Computed values

## the reaction Al(CH3CH(CH2)CH3)2(Cp)* → Al(CH3CH(CH2)CH3)2* + (Cp)* on Al-terminated Ni2Al3(10-11)
rev-vdW-DF2 results
length of the breaking Al-C bond in the transition state: 2.66 Å
ν‡ (magnitude of the imaginary frequency, fixed slab): 60 1/cm
net atomic Bader charges summed over the adsorbate in the transition state: -1.84 e
change in forward activation energy on including zero-point energy: 0.02 eV

## decomposition of Al(CH₃)₂* to Al(CH₃)* + CH₃* on the (110) face of RhAl terminated by both aluminum and rhodium and carrying 9.9 Al adatoms per square nanometer, 1.01 nm² cell
rev-vdW-DF2 results
remark: the saddle is mainly another motion than the bond's breaking
length of the breaking Al-C bond in the transition state: 2.05 Å
ν‡ (magnitude of the imaginary frequency, fixed slab): 54 1/cm
net atomic Bader charges summed over the adsorbate in the transition state: 0.32 e
change in forward activation energy on including zero-point energy: -0.02 eV

## Al(CH₃CH(CH₂)CH₃)F* → AlF* + CH₃CH(CH₂)CH₃* on the Al-terminated NiAl(100) surface
rev-vdW-DF2 results
remark: the saddle has no imaginary mode on a rigid slab; the barrier may be too low, as DFT didn't follow the whole path
length of the breaking Al-C bond in the transition state: 2.76 Å
net atomic Bader charges summed over the adsorbate in the transition state: -0.88 e
change in forward activation energy on including zero-point energy: -0.05 eV

## the reaction Al(CH3)* → Al* + CH3* on Al-terminated Al3Ti(110) precovered with 5.7 Al(CH3) per nm², 1.4 nm² cell
rev-vdW-DF2 results
remark: the layer has a lower arrangement that the search missed; the barrier may be too high, as the path starts above the reactants' lowest state; the saddle has no imaginary mode on a rigid slab; the search may have missed a lower arrangement of the layer
length of the breaking Al-C bond in the transition state: 2.30 Å
net atomic Bader charges summed over the adsorbate in the transition state: -0.72 e
change in forward activation energy on including zero-point energy: -0.03 eV